DFT results

crystal, space group, functional, remark, E_form [eV per atom]
HfVGe2, "Imm2, No. 44", HSE06, doubtful: it relaxed to a cell whose proportions differ from the given one's by over 8%, -0.15
Sr2PtAl, Amm2, BEEF-vdW, -, -0.61
BaMgPt2Al, "I-4m2, No. 119", TM, -, -0.68
HfTa2, "P-6m2, No. 187", MACE-MPA-0 (machine-learned potential), -, 0.22
LiLaRhSb, F-43m, PET-OMAD-S (machine-learned potential), -, -0.78
Mg2CdZn2Se5, "R3m, No. 160", PBEsol, -, -0.85
Cs2Pb2O3, R-3m, MACE-MPA-0 (machine-learned potential), -, -1.33
PdAu2In, "P4/mmm, No. 123", PBEsol, -, -0.30
AlGaPSb, "Pmc2_1, No. 26", TM, -, -0.20
HfV3Ga2C2, "P3m1, No. 156", PBEsol, -, -0.59
Rb2MgSiO4, "I-42m, No. 121", PBEsol, -, -2.20
AgSn4, "Ccce, No. 68", mBEEF, -, 0.06